Calculated properties

compound  symmetry  case  functional  E<sub>surf</sub> [J/m^2]
MnIrO<sub>4</sub>  Cmmm, orthorhombic  (310) facet  DFT (r2SCAN)  1.5
Ba<sub>3</sub>CdO  I4/mcm, tetragonal  (100) facet  r²SCAN+rVV10  0.5
La<sub>2</sub>Pt<sub>3</sub>Ge  Pmm2, orthorhombic  (111) facet  DFT (r2SCAN)  0.9
Ag3AuCd  P21/m  (010) surface  DFT (r2SCAN)  0.9